Calculated properties

Compound & Functional & Remark & Activation barrier from the adsorbed reactant [eV] \\
\hline
carbon-depositing step CNH2* → NH2* + C* on the (10-11) face of ruthenium & r²SCAN+rVV10//rev-vdW-DF2 & the same calculation in rev-vdW-DF2 missed its lab check & 1.18 \\